First-principles data

formula	case	functional	remark	bond dissociation energy at 0 K [eV]
gas-phase dissociation C3H6 → allyl + H	parent molecule: propene, allyl: allyl radical	B2GP-PLYP-D3(BJ)//ωB97X-D3(BJ)	not checked against measurements	3.65
the gas-phase dissociation V(SiH3)Cl3 → VCl3 + SiH3	-	CCSD(T)//ωB97X-D3(BJ)	not checked against measurements; some of this molecule's thresholds have a large triples correction	1.55
GaO(OH)(g) dissociating to GaO(g) and OH(g)	-	ωB97M-V//ωB97X-D3(BJ)	not checked against measurements	3.66
the gas-phase dissociation FeF2(CO) → FeF2 + CO	-	r2SCAN-D4//ωB97X-D3(BJ)	not checked against measurements	0.62
gas-phase dissociation GaCpCl2 → GaCl2 + Cp	-	ωB97M-V//ωB97X-D3(BJ)	not checked against measurements	2.58
gas-phase dissociation GaH(NEtMe) → Ga(NEtMe) + H	-	CCSD(T)//ωB97X-D3(BJ)	not checked against measurements	1.29
gas-phase dissociation Ga(O)Me → GaO + CH3	-	ωB97M-V//ωB97X-D3(BJ)	not checked against measurements	2.87
the gas-phase dissociation SiBr3 → SiBr2 + Br	-	B2GP-PLYP-D3(BJ)//ωB97X-D3(BJ)	not checked against measurements	2.21
IrCl3(OH)(g) dissociating to IrCl3(g) and OH(g)	-	B2GP-PLYP-D3(BJ)//ωB97X-D3(BJ)	not checked against measurements	2.53
the gas-phase dissociation InCl2(NSi2H6) → InCl2 + NSi2H6	-	PBE0-D3(BJ)//ωB97X-D3(BJ)	not checked against measurements	3.05
gas-phase dissociation GeMe2I2 → GeMeI2 + CH3	-	r2SCAN-D4//ωB97X-D3(BJ)	not checked against measurements	2.88
SiF(OH)2 + F channel of gas-phase SiF2(OH)2 dissociation	-	CCSD(T)//ωB97X-D3(BJ)	not checked against measurements	7.11
ReBr + Br channel of gas-phase ReBr2 dissociation	-	ωB97M-V//ωB97X-D3(BJ)	not checked against measurements; a ground state's spin is unsure	4.03
ZrF2 + O channel of gas-phase ZrOF2 dissociation	-	PBE0-D3(BJ)//ωB97X-D3(BJ)	not checked against measurements; a ground state's spin is unsure	7.29
the gas-phase dissociation InF3(SMe2) → InF2(SMe2) + F	-	ωB97M-V//ωB97X-D3(BJ)	not checked against measurements	4.71
the gas-phase dissociation SiMe3(NEt2) → SiMe2(NEt2) + CH3	-	CCSD(T)//ωB97X-D3(BJ)	not checked against measurements	3.86
PbI3 + I channel of gas-phase PbI4 dissociation	-	B2GP-PLYP-D3(BJ)//ωB97X-D3(BJ)	not checked against measurements	1.59
gas-phase dissociation 4-FC6H4NH2 → C6H4F (SMILES Fc1cc[c]cc1) + NH2	parent molecule: 4-fluoroaniline	ωB97M-V//ωB97X-D3(BJ)	not checked against measurements	4.47
CH2F + H channel of gas-phase CH3F dissociation	-	PBE0-D3(BJ)//ωB97X-D3(BJ)	not checked against measurements	4.12
the gas-phase dissociation SnEt2 → SnEt + C2H5	-	ωB97M-V//ωB97X-D3(BJ)	not checked against measurements	2.15
ZrClBr2 + Cl channel of gas-phase ZrCl2Br2 dissociation	-	B2GP-PLYP-D3(BJ)//ωB97X-D3(BJ)	not checked against measurements	4.94
gas-phase dissociation MoCl4(NEtMe) → MoCl4 + NEtMe	-	ωB97M-V//ωB97X-D3(BJ)	not checked against measurements	1.71
the gas-phase dissociation GeH3(SMe) → GeH2(SMe) + H	-	ωB97M-V//ωB97X-D3(BJ)	not checked against measurements	3.39
gas-phase dissociation Mg(NH2)(NEtMe) → Mg(NEtMe) + NH2	-	r2SCAN-D4//ωB97X-D3(BJ)	not checked against measurements	3.35
SiHBr + I channel of gas-phase SiHBrI dissociation	-	B2GP-PLYP-D3(BJ)//ωB97X-D3(BJ)	not checked against measurements	1.96
SCl + F channel of gas-phase SFCl dissociation	-	r2SCAN-D4//ωB97X-D3(BJ)	not checked against measurements	3.50
W(OH) + O channel of gas-phase WO(OH) dissociation	-	r2SCAN-D4//ωB97X-D3(BJ)	not checked against measurements; a ground state's spin is unsure	8.15
Al(NH2) + H channel of gas-phase AlH(NH2) dissociation	-	PBE0-D3(BJ)//ωB97X-D3(BJ)	not checked against measurements	1.80
gas-phase dissociation Ir(thd) → Ir + thd	thd: 2,2,6,6-tetramethyl-3,5-heptanedionato	B2GP-PLYP-D3(BJ)//ωB97X-D3(BJ)	not checked against measurements; includes a large, rough spin-orbit shift	3.50
gas-phase dissociation 4-ClC6H4NH2 → C6H6N (SMILES Nc1cc[c]cc1) + Cl	parent molecule: 4-chloroaniline	B2GP-PLYP-D3(BJ)//ωB97X-D3(BJ)	not checked against measurements	4.18
gas-phase dissociation RhMe3 → RhMe2 + CH3	-	B2GP-PLYP-D3(BJ)//ωB97X-D3(BJ)	not checked against measurements	2.53
gas-phase dissociation Ni(PMe3) → Ni + PMe3	-	ωB97M-V//ωB97X-D3(BJ)	not checked against measurements; unsure, as CCSD(T) disagrees; the double hybrid and the other functionals disagree; a ground state's spin is unsure	1.08